{"compound": "cyclo[CCCHCHCH] adsorbed on Si-terminated PtSi(011) (axes b < a < c)", "method": "rev-vdW-DF2", "shortest interfacial C–Si bond, adsorbate C to surface Si [Å]": 1.83, "maximum C–C bond distance in the adsorbate [Å]": 1.52, "d(C–H) in the adsorbate [Å]": 1.09}
{"compound": "clean tungsten (110) surface", "system": "reaction Mo(NMe2)4 → Mo(NMe2)3* + NMe2* (Mo(NMe2)4 = tetrakis(dimethylamido)molybdenum), 1.13 nm² cell", "method": "optB88-vdW//r²SCAN+rVV10", "remark": "r2SCAN+rVV10 missed its lab check on barriers; a higher saddle may lie on the way; other bonds change too", "TS energy relative to separated reactants [eV]": -4.17}
{"compound": "the gas-phase reaction [Y(NMe2)3]2 → 2 Y(NMe2)3", "method": "PBE0-D3(BJ)", "remark": "not checked against measurements", "heat of dissociation at 298 K [kJ mol⁻¹]": 241.4, "entropy of reaction at 298 K and 1 bar [J/(mol K)]": 192}
{"compound": "splitting of adsorbed SiClN(C(CH3)(NCH3))(CH3) into surface-bound SiCl and N,N'-dimethylacetamidinate fragments on the CoSi(100) face terminated by both cobalt and silicon", "system": "Me-amd: N,N'-dimethylacetamidinate", "method": "r²SCAN+rVV10//rev-vdW-DF2", "remark": "not checked against measurements; the slab's lower magnetic state isn't used", "energy change of the surface reaction, each species adsorbed on its own [eV]": -0.26}
{"compound": "4H-SiC", "space_group": "P6_3mc", "system": "F–Si defect pair (F_i–Si_C), 4H polytype, charge +1, Cs symmetry, local vibrational mode: the 2nd highest of 2, in a phonon gap", "method": "r2SCAN", "remark": "its lab check passed, but had no case like this", "change in harmonic wavenumber when the defect's silicon-28 atom is replaced by silicon-30 [1/cm]": -7.2}
{"compound": "the second intermediate in the aqueous cleavage of the Si-C bond of SiF3-CH3 (a cluster model of a low-k organosilicate) by water (helped by ethylenediamine)", "system": "3 further explicit waters, etchant at 1 mol/L, associative path; at this point: adduct", "method": "B3LYP-D4/C-PCM", "Si–C_LG distance (LG: leaving group) [Å]": 1.918}
{"compound": "the gas-phase reaction ScEt3 → ScEt2 + Et", "method": "PBE0-D3(BJ)", "initial-state Sc-C bond length for the ligand that is lost [Å]": 2.176, "total Wiberg-Mayer bond order to the dissociating ligand": 0.71, "relaxed force constant of the cleaved bond, before cleavage [N/m]": 166, "Σq_Bader over the atoms of the leaving ligand, reactant state [e]": -0.61, "De (frozen fragment geometries) [kJ mol⁻¹]": 318}
{"compound": "TiN", "space_group": "Fm-3m", "system": "(112) surface, unreconstructed, vicinal to N-ended (111), lowest-energy edge termination in PBEsol at midway chemical potentials, whose least coordinated atom is N with 3 neighbours, with 0.33 fewer N atoms per period than the crystal and its terraces would have", "method": "LDA on rescaled PBEsol geometries", "remark": "not checked against measurements", "electron work function [eV]": 5.6, "experiment": "TiN (Fm-3m): work function 4.7 eV"}